Calculated properties

r2SCAN predicts that YbPdTl (P-62m) has a 6s orbital population per Tl atom (occupied states) of 1.2, a band center ε_6s − EF of occupied Tl states of -6.99 eV, a 6p orbital population per Tl atom (occupied states) of 2.0 and a band center ε_6p − EF of occupied Tl states of -2.41 eV.